Sr4Po3S (Pm-3m) by PBEsol => bulk modulus B 35 GPa